formula; case; theory; remark; ⁷¹Ga quadrupolar coupling constant C_Q [MHz]
amorphous ternary oxide containing indium and gallium in a mole ratio of 1 to 2; "Ga atom (bonded to 4 O; 3.93 Å from the defect) at an O vacancy holding one H (charge -1; as H on metal; the missing O was bonded to 2 In and 2 Ga; nearest metals In at 1.8 Å, Ga at 2.0 Å, In at 2.1 Å, Ga at 2.5 Å and Ga at 3.7 Å)"; HSE06 on r2SCAN geometries; "such values missed their lab check; a learned potential made the glass; metals trap two of the electrons, and in HSE06 such forms are almost never as stable as charge +1; the sign means little, as η is near 1"; -26.9
amorphous ternary oxide containing indium and gallium in a mole ratio of 1 to 5; "Ga atom (bonded to 4 O; 2.72 Å from the defect) at interstitial H (charge +1; as a hydroxyl; nearest metals Ga at 2.3 Å, In at 2.6 Å, Ga at 2.7 Å, In at 2.9 Å and In at 2.9 Å)"; LAK on r2SCAN geometries; "such values missed their lab check; a learned potential made the glass; the sign means little, as η is near 1"; -23.3
amorphous ternary oxide containing gallium and zinc in a mole ratio of 5 to 1; "Ga atom (bonded to 5 O; to 4 O without the defect; 2.35 Å from the defect) at interstitial H (charge +1; as a hydroxyl; nearest metals Ga at 2.3 Å, Ga at 2.4 Å, Ga at 2.7 Å, Ga at 2.9 Å and Ga at 3.1 Å)"; LAK on r2SCAN geometries; "such values missed their lab check; a learned potential made the glass"; -10.0
amorphous Ga-Zn oxide (Ga:Zn = 1:1); Ga atom (bonded to 5 O at 1.85 to 2.03 Å), defect-free, quenched sample 5; HSE06 on r2SCAN geometries; "such values missed their lab check; a learned potential made the glass"; -15.5